Computed values

Q: What does r²SCAN+D4 give for a 2D form of InSbSe<sub>3</sub> (R3m, #160) (layer count 2) (remark: doubtful)?
A: The ionization potential is 4.96 eV.